Simulation summary

C1 Hf1 [Fm3̄m, No. 225], vacancy-mediated migration of Y, Hf-substitutional, in a pair with V_Hf, rich limits at Δμi = 0 or zero vacancy formation energy, whichever is reached first, without other compounds by RPBE on r2SCAN geometries (remark: the same calculation in r2SCAN missed its lab check; a lower path may be missing; diffusion in real samples may be far faster) → diffusion activation energy at the equilibrium vacancy concentration under Hf-rich conditions 11.60 eV, diffusion activation energy at the equilibrium vacancy concentration under C-rich conditions 10.48 eV
A-type La₂O₃, vanadium at the La position, total magnetic moment 3 μB for q = -1 and 4 μB for q = -2, metastable configuration at q = -1 by HISS (remark: it has rearranged away from the named sites; such values missed their lab check) → relaxation energy in charge state -1, from the equilibrium geometry of charge state -2 1.26 eV, mean number of phonons emitted (Huang–Rhys factor) on relaxing in charge state -1 from the charge -2 geometry 37, effective vibrational quantum ħΩ at charge -1 along the generalized coordinate Q between charge states -1 and -2 29 meV, relaxation energy in charge state -2, from the equilibrium geometry of charge state -1 1.15 eV, mean number of phonons emitted (Huang–Rhys factor) on relaxing in charge state -2 from the charge -1 geometry 33, effective vibrational quantum ħΩ at charge -2 along the generalized coordinate Q between charge states -1 and -2 30 meV
SiGe (F-43m) with O on 3.12% of the Ge sites (7.3×10²⁰ cm⁻³), ordered alloy, periodic array of neutral dopants, at the undoped r2SCAN lattice, site symmetry mm2, no spin-orbit coupling by HSE06 on r2SCAN geometries (remark: not checked against measurements; other states lie between the host-like edges) → theoretical Eg(doped) − Eg(undoped), taken between host-like band edges 0.088 eV, theoretical minimum filled-to-empty band gap E_gap of the doped material across the Brillouin-zone sampling points 0.405 eV
amorphous La2Si2O7, reaction Si-O + H2 → Si-H + H-O of one molecule with one Si-O bond, at one 1.59 Å bond picked for a low transition state, with the attacked Si bonded to 4 O, and the leaving O to 1 Si and 2 La at angles of 94° and 114° to the bond, before the molecule comes by r2SCAN+rVV10 (remark: a learned potential made the glass) → Bader charge on the attacked Si atom 3.21 e, Bader charge on the leaving O atom -1.56 e